Calculated properties

We ran HSE06 hybrid DFT on an O vacancy (charge +1; the missing O was bonded to 2 Ga and 1 Zn; nearest metals Ga at 1.8 Å, Ga at 2.1 Å, Zn at 2.4 Å, Ga at 2.8 Å and Ga at 3.2 Å) in amorphous ternary oxide containing gallium and zinc in a mole ratio of 5 to 1 (remark: not checked against measurements; a learned potential made the glass) and found that its energy relative to the mean of the two neighbouring charge states (positive if this form is never stable) is 0.66 eV.
We ran HSE06 hybrid DFT on an O vacancy (charge +1; the missing O was bonded to 3 Ga; nearest metals Ga at 1.9 Å, Ga at 1.9 Å, Ga at 2.1 Å, Ga at 3.5 Å and Ga at 3.6 Å) in amorphous mixed oxide of indium, gallium and zinc in the atomic proportions 1:3:2 (remark: not checked against measurements; a learned potential made the glass) and found that its energy relative to the mean of the two neighbouring charge states (positive if this form is never stable) is 0.98 eV.
When an O vacancy (charge +1; the missing O was bonded to 1 In and 2 Zn; nearest metals In at 1.9 Å, Zn at 2.4 Å, Zn at 2.7 Å, Ga at 3.2 Å and Ga at 3.4 Å) in amorphous InGaZnO4 of low density (4.75 g/cm³) is calculated with HSE06 hybrid DFT (remark: not checked against measurements; a learned potential made the glass), the energy relative to the mean of the two neighbouring charge states (positive if this form is never stable) is 0.41 eV.